Computed values

Compound  Symmetry  Theory  Remark  Result
NaTlFe₂S₄  Cm  r2SCAN  not the ground state; doubtful  average bond length from Tl to its 6 closest atoms 3.139 Å; average bond length from Na to its 6 closest atoms 3.086 Å
Tl₂BiOF₅  I4mm  LDA  doubtful: it includes the strain energy of another functional's geometry  ΔHf -1.74 eV/atom